Calculated properties

| Formula | Case | Theory | d_min(Nb–Nb) [Å] | d_max(Nb–Nb) [Å] |
|---|---|---|---|---|
| bare Nb(110) | surface Nb atom (bonded to 10 Nb; level with the surface's top heavy atom; one of 16 alike) | r2SCAN+rVV10 | 2.78 | 3.29 |